DFT results

Crystal  Symmetry  Case  Theory  Remark  Result
rutile TiO2  P4_2/mnm, no. 136  Mo substituting for Ti, charge 0, spin 1, about C2h symmetry, nucleus: Ti with 6 O at 1.89 to 2.00 Å, 2.97 Å from the atom with the most spin, mean of 2 alike  HSE  not checked against measurements  CQ(⁴⁷Ti) 17.5 MHz; EFG asymmetry (Vxx − Vyy)/Vzz 0.89
monoclinic HfO2  -  Ti substituting for Hf paired with an O self-interstitial, charge -1, spin 1/2, about C1 symmetry, nucleus: Ti with 7 O at 1.86 to 2.52 Å, part of the defect, 3.61 Å from the atom with the most spin  DD-PBE0 on HSE06 geometries  not checked against measurements; this charge is never the stable one; the sign means little, as η is near 1  CQ(⁴⁷Ti) -26.7 MHz